Calculated properties

Si(100)-(2×1), with one H on each dimer atom, carrying the product of Mo(CO)6 → Mo(CO)5* + CO, reaction Mo(CO)5* + H2 → Mo(CO)4(H2)* + CO, 1.18 nm² cell | r²SCAN+rVV10 | length of the new Mo-H bond in the product: 1.97 angstrom
amorphous Ta<sub>2</sub>O<sub>5</sub> with 4.7 OH per nm² plus the O-MoO<sub>2</sub>Cl* groups left by O-H* + MoO<sub>2</sub>Cl<sub>2</sub> → O-MoO<sub>2</sub>Cl* + HCl, reaction MoO2Cl* + H2 → MoHO2* + HCl, 1.27 nm² of surface per supercell | r²SCAN+rVV10 (remark: one patch of a glass that a learned potential made; the precursor's own reaction is doubtful; the reference surface relaxed to a lower form; the slab has a lower form) | length of the new Mo-H bond in the product: 1.72 angstrom